First-principles data

Formula  Symmetry  System  experimental value  Theory  Remark  Result
cubic PuGa₃  No. 221  -  -  HSE06  -  D(E) averaged from about 0.4 eV below to about 0.4 eV above EF 0.582 states/eV per atom; maximum local spin moment 5.230 μB
tetragonal Ru₂CoNiAl₄  No. 123  33% unlike-species pairs, P4/mmm ordering  -  r2SCAN  -  D(E) averaged from about 0.4 eV below to about 0.4 eV above EF 0.490 states/eV per atom; total energy minus that of the P4/mmm configuration in which 100% of pairs are unlike 42.22 meV atom⁻¹
Y2Au2ZnHg2  P-1  -  -  HSE06  doubtful: a label or description may not fit the structure that was computed  D(E) averaged from about 0.4 eV below to about 0.4 eV above EF 0.430 states/eV per atom
tetragonal CrCu₂  No. 139  in the CrAu₂ lattice  -  BLYP  -  D(E) averaged from about 0.4 eV below to about 0.4 eV above EF 0.531 states/eV per atom; maximum local spin moment 3.808 μB
TiFe6Ge4Si2  P6/mmm  -1.5% uniaxial strain along [1-100]  -  HSEsol  doubtful: the run may have ended in a false, metastable or unconverged electronic or spin state  D(E) averaged from about 0.4 eV below to about 0.4 eV above EF 0.326 states/eV per atom; maximum local spin moment 2.601 μB
hexagonal TiMo₂TaTe₈  No. 187  -  -  LDA  -  D(E) averaged from about 0.4 eV below to about 0.4 eV above EF 0.442 states/eV per atom
Mo3GaC2  P63/mmc  -  -  HSE06  -  D(E) averaged from about 0.4 eV below to about 0.4 eV above EF 0.539 states/eV per atom; isotropic shear modulus μ (Hill approximation) 126.1 GPa; isotropic Young's modulus in the Voigt–Reuss–Hill (VRH) scheme 322.9 GPa; c11 428.0 GPa; c12 166.0 GPa; c13 160.7 GPa
tetragonal Mn₃Pt  No. 115  -  Mn3Pt (phase not stated): ordered moment 3 μB (for Mn, triangular structure, neutron diffraction)  PBEsol  -  D(E) averaged from about 0.4 eV below to about 0.4 eV above EF 1.073 states/eV per atom; maximum local spin moment 2.594 μB
rhombohedral MoRuCoAl₉  No. 146  -  -  LDA  -  D(E) averaged from about 0.4 eV below to about 0.4 eV above EF 0.404 states/eV per atom; spin polarization ratio near the Fermi energy -29.20 %; maximum local spin moment 0.828 μB
Sn5Ge10Pb  P3m1  -  -  vdW-DF-C09  -  D(E) averaged from about 0.4 eV below to about 0.4 eV above EF 0.121 states/eV per atom
TaTi3SiC2  Cmcm  -  -  HSE06  -  D(E) averaged from about 0.4 eV below to about 0.4 eV above EF 0.290 states/eV per atom
monoclinic Fe₃Co₂Ni₇  No. 5  +2% biaxial strain parallel to (001)  -  PBEsol+SOC  -  D(E) averaged from about 0.4 eV below to about 0.4 eV above EF 0.886 states/eV per atom; maximum local spin moment 2.787 μB; maximum absolute local orbital moment 0.065 μB